compound, symmetry, theory, result
KTl3In2Cl6, No. 12, r2SCAN+rVV10, shortest K–Cl distance 3.08 Å; shortest In–Cl distance 3.14 Å; shortest Tl–Cl distance 3.14 Å
BaScPd2Ga2, No. 164, r2SCAN, interband contribution to ε_2 at 3 eV 8.4; interband contribution to ε_2 at 5 eV 6.1
Lu(NH3)Cl3, P-1, r2SCAN+rVV10, mean Bader basin volume V_Bader of Lu 13.2 Å3; mean Bader basin volume V_Bader of N 17.2 Å3; mean Bader basin volume V_Bader of H 3.8 Å3; mean Bader basin volume V_Bader of Cl 32.9 Å3
Er5Pd2In4, Pbam, r2SCAN, ħω_p 2.94 eV; root-mean-square Fermi velocity 3.69 ×10⁵ m/s; product of electrical resistivity ρ and carrier mean free path λ 23.5 ×10⁻¹⁶ Ω m²; lowest free-carrier plasma energy 1.85 eV; maximum plasma frequency 4.13 eV; ρ × λ (best axis) 13.9 ×10⁻¹⁶ Ω m²
Y5ScIn3, No. 189, r2SCAN, N_4d(E_F) of Y in states/(eV·Y atom) 0.64; N_3d(E_F) of Sc in states/(eV·Sc atom) 0.53; N_5s(E_F) of In in states/(eV·In atom) 0.007; N_5p(E_F) of In in states/(eV·In atom) 0.15
RhTeI, C2/m, r2SCAN+rVV10, mean Bader basin volume V_Bader of Rh 17.7 Å3; mean Bader basin volume V_Bader of Te 31.1 Å3; mean Bader basin volume V_Bader of I 34.9 Å3
La4Sb2PN2, No. 12, r2SCAN+rVV10, Sb-site V_zz 29.1 ×10²¹ V/m²; η_Q(Sb) 0.92; magnitude of the Sb quadrupole coupling constant 382 MHz; highest nuclear quadrupole resonance frequency of antimony 102 MHz; P-site V_zz 1.80 ×10²¹ V/m²; η_Q(P) 0.85
MgTi2(PO4)3, No. 167, r2SCAN+U, effective density of states in the valence band at 300 K 3e+20 per cm³; energy offset ΔE to the next same-spin valence band 0.00 eV; depth of the opposite-spin valence-band top below the VBM 2.75 eV